Calculated properties

[HSE06 on r2SCAN+rVV10 geometries] monoclinic (P21/c) HfO2 with La on 6.25% of the cation sites and F on 3.12% of the anion sites, stress-free, one quasi-random Hf30La2O62F2 cell (remark: not checked against measurements): highest occupied level relative to that of the polar Pca2_1 phase, aligned at the anions = 0.01 eV, conduction-band offset relative to the polar Pca21 phase (anion-aligned) = -0.25 eV